According to vdW-DF2, tetragonal LaAgOSe (P4/nmm) has a hole effective mass (harmonic mean over directions) of 0.519 m0, an arithmetic mean of the Voigt and Reuss shear moduli of 27.74 GPa, a polycrystalline Young's modulus (Hill) of 72.09 GPa, an elastic stiffness coefficient c11 of 117.9 GPa and an elastic stiffness coefficient c12 of 43.12 GPa.